First-principles data

Calculations on hexagonal Sc₃SiVO₉ (P6₃) with PBE+U yield a calculated gap between filled and empty bands at the mesh's k-points, which can be wider than the band gap (0 if under 0.1 eV) of 2.28 eV.

Calculations on cubic Gd₃TiC (Pm-3m) with SevenNet-0 (machine-learned potential) yield a bulk modulus of 63 GPa.

Calculations on rhombohedral AgCrSSe (R3m) (uniaxial strain ε = +1.5% along [0001]) with DFT (PBEsol) yield a lattice constant a of 3.558 Å, a lattice constant c of 20.67 Å, a density of 5.955 g/cm³, a mean distance to the nearest neighbour of 2.418 Å, a shortest distance from Ag to its first shell of neighbours of 2.398 Å and a longest distance from Ag to its first shell of neighbours of 2.398 Å.

With LAK, we obtain for orthorhombic RuGeO₄ (Cmmm) (remark: doubtful: it includes the strain energy of another functional's geometry) an energy of formation of -1.52 eV per atom.

Calculations on cubic ZnCdGa₄O₈ (F-43m) (P = 5 GPa) with DFT (PBEsol) yield a volume of 10.7 Å³ per atom.

With PBE+U, we obtain for rhombohedral Ca₃RhFeO₆ (R-3c) a net moment of 0.00 μB per atom.

With rev-vdW-DF2, we obtain for PbZnS2 (R-3m) (-3% biaxial strain in the (0001) plane) a lattice constant a of 3.807 Å, a lattice constant c of 47.35 Å, a density of 5.643 g/cm³, a mean distance to the nearest neighbour of 2.478 Å, a shortest distance from Pb to its first shell of neighbours of 2.667 Å and a longest distance from Pb to its first shell of neighbours of 2.667 Å.

Calculations on monoclinic Cs₂PdI₂F₄ (C2/m) ((010) biaxial strain, ε∥ = +2.4%, ε⊥ = 0) with HSE06@PBE yield a calculated smallest direct gap of 1.539 eV.